Simulation summary

gaseous BeH2, name: beryllium dihydride by binary-encounter-Bethe (BEB) theory on Hartree-Fock orbitals with an ωB97M-V threshold (remark: this method missed its lab check) => maximum total electron ionization cross section σ_max 3.01 Å²
Cu(100) with one Cu atom 5.4 Å below the surface replaced by Pd by BEEF-vdW on rescaled rev-vdW-DF2 geometries (remark: the same calculation in rev-vdW-DF2 missed its lab check on pure metals) => energy to replace one copper atom with palladium using the elemental solids as reservoirs -0.41 eV
the aqueous cleavage of the Si-N bond of Si(OH)3-NHSiH3 (a cluster model of silicon nitride) by F⁻, 6 further explicit waters, etchant at 1 mol/L, associative path by PBE0-D3(BJ)/SMD//B3LYP-D4 (remark: this method missed its lab check; ωB97M-V's Si-N barriers are far below those from measured etch rates) => Δ‡G at 25 °C (greatest increase from the reactants or any preceding local minimum) 43.4 kJ/mol, log10 k (Eyring, per bond, k in s⁻¹, 25 °C, 1 M etchant) 5.2
amorphous In-Zn mixed oxide with a molar In-to-Zn ratio of 2:1, In atom (bonded to 5 O; 2.97 Å from the defect) at interstitial H (charge -1; as a hydroxyl; nearest metals Zn at 2.4 Å, Zn at 2.7 Å, Zn at 2.7 Å, In at 2.8 Å and In at 2.9 Å) by r²SCAN (remark: such values missed their lab check, which had only other elements; a learned potential made the glass; it may ionize in a larger cell; metals trap two of the electrons, and in HSE06 such forms are almost never as stable as charge +1; includes a lasting rearrangement of the glass) => ¹¹⁵In NQCC (C_Q) -63 MHz, asymmetry parameter η of the electric field gradient tensor 0.46
CH2C(O)CC(CH)O adsorbed on O-precovered Ir(211) with 3.7 O atoms per nm², surface cell area 1.09 nm² by rev-vdW-DF2 => minimum bond length from adsorbed-species carbon to surface iridium 2.01 Å, minimum bond length from adsorbed-species oxygen to surface iridium 2.12 Å, longest C-C bond length in the adsorbate 1.49 Å, maximum C–O bond distance in the adsorbate 1.29 Å
Al(CH3)Cl* → Al(CH3)* + Cl* on Al/Cu-terminated θ-CuAl2(101) by rev-vdW-DF2 (remark: this method puts whole depositions too far uphill) => reaction energy for separately adsorbed reactants and products 0.01 eV
cubic hafnium(III) nitride (space group Fm-3m), under [111] uniaxial tensile stress by r²SCAN => energy relative to the unstrained structure at 15% tensile strain 248.1 meV per atom, energy relative to the unstrained structure at 17.5% tensile strain 334.5 meV per atom
decomposition of surface-bound CH3OH to surface-bound CH3O and H on Ru(0001) with 2.0 coadsorbed CH2CHCHCH2 per nm², surface cell area 1.02 nm² by rev-vdW-DF2 => r(O···H) of the scissile bond in the transition structure 1.41 Å, magnitude of the imaginary frequency at the transition state in the rigid-slab approximation 1114 cm^-1, q_ads(TS), net Bader charge -0.41 e, zero-point energy correction to the forward activation energy -0.22 eV